According to HSE06, a (0001)-oriented surface of Ba5Er2Al2ZrO13 [P63/mmc, hexagonal] (top layer Al, then 3 O, from the bulk band edges) (remark: 4f levels left out) has a valence band maximum below the vacuum level of 5.49 eV.
According to HSE06, a (10-10)-oriented surface of PbSe [P63mc, hexagonal] (top layer Se, then 2 Pb, from the bulk band edges) has a valence band maximum below the vacuum level of 4.73 eV.
According to HSE06, a (10-12)-oriented surface of ZnSbAsO6 [P-31c, trigonal] (top layer 2 O, then O, from the bulk band edges) has a valence band maximum below the vacuum level of 9.35 eV.
At the HSE06 level, a (10-1)-oriented surface of SrCuSbOSe2 [P21/m, monoclinic] (top layer Cu, then Se, from the bulk band edges) shows a valence band maximum below the vacuum level of 5.05 eV.
At the r2SCAN+rVV10 level, a (0001)-oriented surface of K6Na3AlSb4 [P63/mmc, hexagonal] (top layer a half-occupied layer of K, then Sb, from the bulk band edges) shows a valence band maximum below the vacuum level of 2.75 eV.
According to r2SCAN+rVV10, the (0001) surface of 2H-NbS2 [P63/mmc] (ending in S over Nb, from the bulk band edges) has a valence band maximum below the vacuum level of 6.32 eV.
According to r2SCAN+U, a (100)-oriented surface of LaCrO3 [Pnma, orthorhombic] (top layer 2 O, then La, from the bulk band edges) has a valence band maximum below the vacuum level of 5.36 eV.
According to HSE06, a (100)-oriented surface of Cs3NpO4(OH)2·3H2O [C2/c, monoclinic] (top layer a half-occupied layer of CsO, then H, from the bulk band edges) has a valence band maximum below the vacuum level of 6.10 eV.
At the r2SCAN+U level, a (100)-oriented surface of Bi3FeO6 [Cmc21, orthorhombic] (top layer Bi, then O, from the bulk band edges) shows a valence band maximum below the vacuum level of 5.21 eV.
At the r2SCAN level, a (100)-oriented surface of cubic perovskite SrZrO3 (top layer SrO, then ZrO2, from the bulk band edges) shows a valence band maximum below the vacuum level of 4.79 eV.
According to HSE06, a (11-1)-oriented surface of CuGaTeS [Cc, monoclinic] (top layer Te, then Ga, from the bulk band edges) has a valence band maximum below the vacuum level of 5.30 eV.
At the HSE06 level, a (021)-oriented surface of C6H4AgN5 [P-1, triclinic] (top layer 2 H (out of AgCNH2), then C2N (out of C3N2H), a half-occupied layer of N, a half-occupied layer of C, a half-occupied layer of N, CNH (out of C3N2H), AgCN (out of AgCNH2) and H, from the bulk band edges) shows a valence band maximum below the vacuum level of 6.15 eV.
According to HSE06, a (100)-oriented surface of ordered Sr0.5Ca0.5CO3 [Pmc21, orthorhombic] (top layer O, then SrCO, from the bulk band edges) has a valence band maximum below the vacuum level of 8.08 eV.
At the r2SCAN level, a (110)-oriented surface of LiAsO3 [C2/c, monoclinic] (top layer O (out of AsO2), then AsO (out of AsO2) and O, from the bulk band edges) shows a valence band maximum below the vacuum level of 10.06 eV.
According to HSE06, the (100) surface of C5H3ClCuNS [P21/c] (ending in Cl over H, from the bulk band edges) has a valence band maximum below the vacuum level of 4.34 eV.
According to r2SCAN, a (001)-oriented surface of CaCoN3 [C2/m, monoclinic] (top layer N, then N, from the bulk band edges) has a valence band maximum below the vacuum level of 4.68 eV.
According to HSE06, the (110) surface of MgZn3Te4 [I-42m] (ending in MgZnTe2 over Te, from the bulk band edges) has a valence band maximum below the vacuum level of 5.75 eV.
According to HSE06, a (100)-oriented surface of inverse spinel CuGa2O4 [Imma, orthorhombic] (top layer a half-occupied layer of CuO2, then Ga2O2, from the bulk band edges) has a valence band maximum below the vacuum level of 7.64 eV.
According to r2SCAN, the (120) surface of AgCu2PS4 [Pmn21] (ending in CuS over Ag, S and 2 S, from the bulk band edges) has a valence band maximum below the vacuum level of 5.16 eV.
At the r2SCAN level, a (110)-oriented surface of Rb3Ta(O2)4 [I-42m, tetragonal] (top layer a half-occupied layer of Rb, then O, from the bulk band edges) shows a valence band maximum below the vacuum level of 4.04 eV.
At the HSE06 level, a (10-10)-oriented surface of BaGe4O9 [P321, trigonal] (top layer O, then GeO, from the bulk band edges) shows a valence band maximum below the vacuum level of 9.26 eV.
According to r2SCAN, the (010) surface of marcasite-type FeP2 [Pnnm] (ending in P over Fe, from the bulk band edges) has a valence band maximum below the vacuum level of 5.94 eV.
According to HSE06, a (110)-oriented surface of Cu2MgSiSe4 [Pmn21, orthorhombic] (top layer MgSe, then CuSe, from the bulk band edges) has a valence band maximum below the vacuum level of 5.59 eV.
At the r2SCAN+U level, the (100) surface of NiSiO3 [C2/c] (ending in half a plane of Ni over 2 O, from the bulk band edges) shows a valence band maximum below the vacuum level of 5.70 eV.
Experiment gives TiO2 (phase not stated) an ionisation energy of 7.3 eV. According to HSE06, a (100)-oriented surface of ramsdellite-type TiO2 (top layer O, then Ti, from the bulk band edges) has a valence band maximum below the vacuum level of 8.97 eV.
In experiments on ZnS (phase not stated), the ionisation energy is 7.6 eV. At the HSE06 level, a (11-20)-oriented surface of 10H-ZnS (top layer ZnS, then ZnS, from the bulk band edges) shows a valence band maximum below the vacuum level of 6.78 eV.
According to HSE06, a (10-1)-oriented surface of Ca3Al2TiO8 [P21, monoclinic] (top layer CaAl, then O, from the bulk band edges) has a valence band maximum below the vacuum level of 5.95 eV.
At the HSE06 level, a (11-20)-oriented surface of Zn4InGaO7 [P63/mmc, hexagonal] (top layer Zn4InGaO7, then Zn4InGaO7, from the bulk band edges) shows a valence band maximum below the vacuum level of 6.89 eV.
According to r2SCAN, a (10-11)-oriented surface of Er(OH)3 [P63/m, hexagonal] (top layer a half-occupied layer of H, then O, a half-occupied layer of H and O, from the bulk band edges) (remark: 4f levels left out) has a valence band maximum below the vacuum level of 5.27 eV.
At the r2SCAN level, a (110)-oriented surface of Rb3MnH5 [I4/mcm, tetragonal] (top layer Rb2H2, then Rb, from the bulk band edges) shows a valence band maximum below the vacuum level of 4.05 eV.
At the HSE06 level, a (10-11)-oriented surface of AlRhO3 [P63/mmc, hexagonal] (top layer a half-occupied layer of Rh, then 2 O, from the bulk band edges) shows a valence band maximum below the vacuum level of 6.55 eV.
At the HSE06 level, a (130)-oriented surface of MgGaF5 [C2221, orthorhombic] (top layer F, then F and Ga, from the bulk band edges) shows a valence band maximum below the vacuum level of 12.41 eV.